Compound & Symmetry & Case & Functional & Remark & Result \\
\hline
monoclinic Ga4Au2Sr3(110) surface & #12 & 8.3 Å thick film & r2SCAN+SOC & doubtful: it includes the strain energy of another functional's geometry & surface energy 0.87 J/m2 \\
orthorhombic Pt3Ti2(010) surface & #63 & 7.1 Å thick film & EAM (force field) & - & surface energy 1.83 J/m2 \\
orthorhombic PdNaKSe2 & #36 & - & PET-OMAD-S (machine-learned potential) & - & energy of formation -0.84 eV/atom \\
trigonal SnAuNiSb & #156 & Cd-on-Sn substitution (Cd_Sn), 1/9 substitution & r2SCAN+rVV10 & doubtful & substitution energy 0.14 eV \\
monoclinic GeSi4O10 & #8 & F-on-O substitution (F_O) (site 3 of 7), 1/20 substitution & DFT-HSE06 & - & mean distance from the doped site to its 2 nearest neighbours 1.783 Å; change in volume per atom -1.220 % \\
cotunnite HfO2 & Pnma & Cu substituting for Hf, 25% Cu & SCAN & - & net spin moment of the cell 1.004 μB; largest spin moment on one atom 0.564 μB \\
tetragonal Zn5Ni3La2 & #115 & neutral missing Ni atom (V_Ni) (5-fold site), 30-atom host supercell, chemical potentials taken from the elemental phases & r2SCAN+rVV10 & - & defect formation energy 0.78 eV \\
monoclinic Zn2Cd3MgTe4S2 & #8 & - & DFT-r2SCAN & - & hole mass (harmonic mean over directions) 0.358 m_e; energy of mixing from MgCd3Zn2S6 and MgCd3Zn2Te6 in the Cm structure 34.63 meV/atom \\
tetragonal Rh4ThB4 & #137 & Gd-on-Th substitution (Gd_Th), 1/4 substitution & DFT-PBEsol & - & substitution energy 0.09 eV \\
rhombohedral Cu3TiTe3Se & #160 & I-on-Te substitution (I_Te), 1/12 substitution & BEEF-vdW & - & density of states within about 0.4 eV of the Fermi level 0.596 states/eV per atom \\
cubic TaC & - & - & r2SCAN+rVV10 & - & density of states within about 0.2 eV of the Fermi level 0.296 states/eV per atom; mean Fermi velocity 10.18 10⁵ m/s \\
monoclinic Ga3InAlP5 & #8 & - & r2SCAN+D3(BJ) & doubtful: it includes the strain energy of another functional's geometry & energy of mixing from In2Ga3P5 and Al2Ga3P5 in the Imm2 structure 2.101 meV/atom \\
CuAgLa & - & (110) film, thickness: approx. 8 Å, indexing: ordered cell, substitution: Lu for outermost La & DFT-PBEsol & - & work function 3.06 eV \\
tetragonal InAgGeO4 & #82 & neutral O self-interstitial (O_i), supercell of 28 atoms & DFT-PBEsol & doubtful: the moment doesn't fit the electron count, so bands are partly filled on this k-mesh & net spin moment of the cell 0.524 μB; largest spin moment on one atom 0.119 μB \\
hexagonal Ir2Ti3Ge3 & #189 & - & MS-PBEl & - & density of states within about 0.4 eV of the Fermi level 0.580 states/eV per atom \\
MoWNb & - & (110) film, thickness ≈ 8 Å, indexed as {10-10} in the underlying hexagonal cell, Al substituted for the outermost W & DFT-r2SCAN & - & work function 3.97 eV \\